Calculated properties

crystal	space group	case	functional	remark	result
In7N3As3Sb	Imm2	-2.4% uniaxial strain along [001]	GGA-PBEsol	-	lowest optical phonon at the zone centre (negative if imaginary) 24.08 cm⁻¹
Li6As2O6SeS	R3	-	MACE-MPA-0 (machine-learned potential)	doubtful: it relaxed to a cell whose proportions differ from the given one's by over 8%	lowest optical phonon at the zone centre (negative if imaginary) 36.64 cm⁻¹
hexagonal AuSrP	P6_3/mmc	-	N12	-	lowest optical phonon at the zone centre (negative if imaginary) 57.25 cm⁻¹
HfSnO4	I41/amd	-	GGA-PBEsol	-	lowest optical phonon at the zone centre (negative if imaginary) 51.55 cm⁻¹
KAuO2	Cmcm	+0.75% biaxial strain in the (001) plane	r²SCAN	-	lowest optical phonon at the zone centre (negative if imaginary) 84.72 cm⁻¹; mean electronic relative permittivity 3.451; long-wavelength refractive index (mean over directions) 1.858
monoclinic PbThRb2SeS3	Pm	on the lattice of K2ThPbSeS3	r²SCAN	-	lowest optical phonon at the zone centre (negative if imaginary) 44.35 cm⁻¹; mean electronic relative permittivity 5.304; long-wavelength refractive index (mean over directions) 2.303
cubic AlLiIrZr	F-43m	-	HSE12s	-	lowest optical phonon at the zone centre (negative if imaginary) 146.5 cm⁻¹
tetragonal HgNa2SiSe4	I-42m	-	HSE	-	lowest optical phonon at the zone centre (negative if imaginary) 32.60 cm⁻¹